Computed values

At the PBE+D3(BJ) level, sphalerite ZnSe (pressure: 3 GPa) shows a theoretical smallest direct gap of 1.320 eV. Measurements on ZnSe (F-43m) find a band gap of 2.7 eV (p-type). At the LAK level, YSc2AlN4 (I4/mmm) (uniaxial strain ε = +2% along [100]) shows a theoretical smallest direct gap of 0.940 eV.